- nickel(II) orthosilicate spinel, C_O, 12.5% C doping: r2SCAN unit-cell edge length a 8.062 Å, mean dopant–nearest-neighbour distance 1.896 Å, ΔV_atom/V_atom 0.731 %
- Hf6MnZn5 intermetallic (Immm): vdW-DF-cx density of electronic states g(E) within roughly 0.4 eV on either side of the Fermi level 0.493 states/eV per atom
- HfZrTa2Te8 (P-3m1), neutral Ta vacancy, 36-atom cell: HSE06+D3(BJ) density of electronic states g(E) within roughly 0.4 eV on either side of the Fermi level 0.356 states/eV per atom
- NbRh (P2/m), Ti substituting for Nb (site 1 of 2), 1 in 12: BEEF-vdW (remark: doubtful: it includes the strain energy of another functional's geometry) energy of substitution -0.48 eV